DFT results

Q: What does r2SCAN meta-GGA give for a (001)-oriented AgTi2 surface (space group I4/mmm, tetragonal) (slab thickness = 5.9 Å)?
A: The density of states within about 0.2 eV of the Fermi level is 1.996 states/eV per atom.

Q: What does DFT (PBE) give for a (10-10)-oriented PdBi surface (space group P63/mmc, hexagonal) (slab thickness = 11.2 Å)?
A: The surface energy is 0.6 J/m2.